Calculated properties

Compound  Symmetry  Case  Method  Remark  Electron effective mass m* [m_e]  measured
platinum disulfide  #164  ultrathin sheet, 1 layer  optB88-vdW  -  0.39  -
α-quartz silica  #154  -  DFT (PBEsol)  -  0.50  SiO2 (amorphous): electron mass 0.5 m_e (film, tunnelling effective mass, thermally grown thin oxide, Fowler-Nordheim tunnelling)
W₂S₃Te  #26  ultrathin sheet, 2 layers  r2SCAN+rVV10  -  0.45  -
Zn₈Cd₂Te₃S₃Se₄  #6  -  DFT-LDA  -  0.09  -
zinc silicon nitride  #14  -  PBE+D3(BJ)  -  0.32  -
SnSiGe₂O₈  #2  -  DFT (PBEsol)  -  0.26  -
ZnMgSiO₄  #74  -  DFT (PBEsol)  -  0.32  -
paraelectric lithium niobate  #167  -  DFT (PBE)  doubtful  0.60  -